Simulation summary

Compound & Case & Theory & Remark & Initial-state O 1s core-level binding energy shift relative to the O average in the defect-free film [eV] & Initial-state O 1s core-level shift (CLS) from the same atom's binding energy in the pristine structure [eV] \\
\hline
a-InGaZnO4 (low density, 5.53 g/cc) & O atom (neighbours Ga at 1.86 Å (which has 5 O), Zn at 2.08 Å (5 O), In at 2.25 Å (5 O); 3.36 Å from the defect) at an O vacancy with one H 3.2 Å away (charge -1; as H on metal; the missing O was bonded to 3 In and 1 Ga; the metals nearest to the vacant site are Zn at 1.4 Å, In at 1.8 Å, In at 2.3 Å, Ga at 3.0 Å and Ga at 3.5 Å) & r2SCAN & not checked against measurements; a learned potential made the glass; metals trap two of the electrons, and in HSE06 such forms are almost never as stable as charge +1; includes a lasting rearrangement of the glass; without the cell's charged background, about 0.2 eV higher per unit of positive charge; with the core hole its sign may differ & -1.00 & -0.99 \\
amorphous oxide of In and Ga in the atomic ratio 1:5 & O atom (bonded to 3 Ga; 2.75 Å from the defect) at an O vacancy (charge +2; the missing O was bonded to 3 Ga; nearest metals Ga at 2.1 Å, Ga at 2.5 Å, Ga at 2.8 Å, Ga at 3.1 Å and Ga at 3.2 Å) & r2SCAN & not checked against measurements; a learned potential made the glass; without the cell's charged background, about 0.2 eV higher per unit of positive charge; with the core hole its sign may differ & 0.12 & 0.17 \\